First-principles data

formula  space group  observed  theory  result
lithium fluoride  R-3m  LiF (Fm-3m): density 2.63 g/cm³ (theoretical density); LiF (NaCl type, Fm-3m): cohesive energy 4.42 eV per atom  r2SCAN  mass density 2.70 g/cm³; energy above the convex hull of competing phases 31 meV atom⁻¹; cohesive energy (E$_{coh}$) 4.37 eV/atom
ordered MnAs$_{0.5}$P$_{0.5}$  Pmma  -  r2SCAN  mass density 5.56 g/cm³; cohesive energy (E$_{coh}$) 3.64 eV/atom; electronic DOS g(E$_F$) 0.425 per eV per atom
manganese platinum telluride (Mn$_2$PtTe)  Cmme  -  r2SCAN  mass density 8.05 g/cm³; cohesive energy (E$_{coh}$) 4.19 eV/atom; electronic DOS g(E$_F$) 0.16 per eV per atom
MnNiZn  P4/mmm  -  r2SCAN  mass density 7.74 g/cm³; energy above the convex hull of competing phases 35 meV atom⁻¹; cohesive energy (E$_{coh}$) 3.32 eV/atom; electronic DOS g(E$_F$) 0.46 per eV per atom
rubidium iron fluoride (RbFeF$_3$)  Cmmm  -  r²SCAN+U  mass density 4.54 g/cm³; energy above the convex hull of competing phases 6 meV atom⁻¹
aluminum oxyfluoride  P4/mmm  -  r2SCAN  mass density 3.91 g/cm³; cohesive energy (E$_{coh}$) 5.84 eV/atom
LaCoO(BO3)  Pm  -  r2SCAN  mass density 5.36 g/cm³; energy above the convex hull of competing phases 171 meV atom⁻¹; cohesive energy (E$_{coh}$) 6.30 eV/atom; electronic DOS g(E$_F$) 0.15 per eV per atom
LaFeCrO6  P312  -  r2SCAN  mass density 5.21 g/cm³; cohesive energy (E$_{coh}$) 5.54 eV/atom